## Fe4RuIr5 in P4/mmm
r2SCAN results
shortest Fe–Ir bond length: 2.59 Å
shortest Ru–Ir bond length: 2.69 Å

## C₁₅H₁₅N₃S in P-1
r2SCAN+rVV10 results
ΔEf: -0.01 eV per atom

## C₁₆H₁₂N₂O₂ in P-1
r2SCAN+rVV10 results
ΔEf: -0.10 eV per atom

## NaAgSnCl6 in P-31c
HSE06 results
theoretical energy gap: 2.85 eV